According to rev-vdW-DF2, CH3NC(CH3)(O)NCH3/Rh(111) has a shortest bond from adsorbate N to surface Rh of 2.07 Å, a shortest bond from adsorbate O to surface Rh of 1.99 Å, a longest C-N bond length within the adsorbate of 1.56 Å, a C-C bond length within the adsorbate of 1.53 Å and a C-O bond length within the adsorbate of 1.34 Å.